First-principles data

CsScSe2 (C2/c)
functional: GGA-PBEsol
mean clamped-ion dielectric constant: 4.136
directionally averaged long-wavelength refractive index: 2.034